Task: estimate the PET-OMAD-S (machine-learned potential) result for Sc₄BAs₂ (No. 139).
Answer: ΔEf -0.86 eV/atom

Q: What does r2SCAN+SOC give for LuCaSeS (No. 99)?
A: The average DOS within approximately ±0.2 eV of the Fermi level is 0.258 states/eV per atom.

Q: What does GGA-PBEsol give for Pt₄Mg₂B (No. 65) (-3% biaxial strain in the (001) plane)?
A: The average volume per atom is 14.2 Å3/atom.

Task: estimate the HSE03 result for Zn₃HgCdSe₅ (No. 44) (+3% biaxial strain in the (001) plane, other dimensions held).
Answer: theoretical band gap 1.12 eV

Q: What does r²SCAN give for V₂Ag₃LiK₂O₈ (No. 81) (-1% biaxial strain in the (001) plane)?
A: The strain energy Es is 0.415 meV atom⁻¹ and the mean in-plane stress (negative in compression) is -0.468 GPa.

Q: What does Stillinger-Weber (force field) give for Cd5Hg3S8 (P3m1) (P3m1 order with 38% unlike pairs)?
A: The average volume per atom is 25.0 Å3/atom.

Q: What does DD-r2SCANH give for C10H18Br2N4Te2Sn (P-1)?
A: The theoretical band gap is 4.50 eV.

Task: estimate the PBEsol+D3(BJ) result for AgSeO₃ (No. 11) (remark: doubtful).
Answer: CBM effective mass 2.56 m_0

Task: estimate the rVV10 result for TiW₂S₆ (No. 187).
Answer: average volume per atom 19.4 Å3/atom

Task: estimate the rev-vdW-DF2 result for V2SSe3 (Pmn21) (on the lattice of Sn2SSe3).
Answer: average DOS within approximately ±0.4 eV of the Fermi level 0.868 states/eV per atom, DOS spin polarization near EF 69.62 % and highest spin moment of any atom 1.435 μ_B

Q: What does GGA-PBEsol give for Al₂Mn (No. 123)?
A: The average volume per atom is 15.6 Å3/atom.

Q: What does GGA-PBEsol give for CdPbSeTe (No. 115)?
A: The ΔEf is -0.28 eV/atom.

Q: What does r²SCAN give for GaZnNi₄Hf₂ (No. 164) (+1.6% uniaxial strain along [1-100])?
A: The average DOS within approximately ±0.2 eV of the Fermi level is 0.611 states/eV per atom, the strain energy Es is 1.772 meV atom⁻¹ and the uniaxial stress (tension positive) is 2.593 GPa.

Task: estimate the GGA-PBEsol result for Ga₄SSe₅ (No. 12).
Answer: ΔEf -0.39 eV/atom

Q: What does GGA-PBEsol give for Cd₃MgSe₂Te₂ (No. 156)?
A: The average volume per atom is 31.0 Å3/atom.

Task: estimate the GGA-PBEsol result for Zn3CuSe4 (P-43m).
Answer: bulk modulus B 67 GPa